First-principles data

With r²SCAN+rVV10, we obtain for W_6 adsorbed on TMS-functionalized α-cristobalite SiO2(101) (2.4 O-TMS and 2.4 OH groups per nm²) (lowest-energy structure found, unreacted with the surface) (remark: this method missed its lab check; may include a change of the surface itself; an atom lies within the surface; rests on an intact structure that is metastable against reacting with the surface) a formation energy per metal atom (reference: bulk metal) of 3.70 eV, an E_b/n relative to isolated gas-phase atoms (positive = bound) of 4.65 eV, a binding energy relative to separate adsorbed clusters of 4 and 2 atoms (positive if bound) of 7.18 eV and a binding energy relative to separate adsorbed clusters of 3 and 3 atoms (positive if bound) of 7.87 eV. With r²SCAN+rVV10, we obtain for Pd_2/F-TiN(111) (full F layer on the next N sites) (lowest-energy structure found, unreacted with the surface) (remark: this method missed its lab check; rests on an intact structure that is metastable against reacting with the surface; this method wrongly makes the bulk metal magnetic; an idealized termination) a formation energy per metal atom (reference: bulk metal) of 3.41 eV.